DFT results

hybrid DFT (HSE06) run on ordered CaZn2Ge0.5Si1.5 in P-4m2, neutral zinc vacancy (V(Zn)) (site 1 of 3), 30-atom cell, from the pure elements (remark: doubtful: it includes the strain energy of another functional's geometry) finished: formation enthalpy = 1.30 eV
DFT (r2SCAN) run on ScLaP2 (11-20) surface in R-3m, 11.9 Å film finished: density of states N(E) averaged over approximately EF ± 0.2 eV = 0.182 states/eV per atom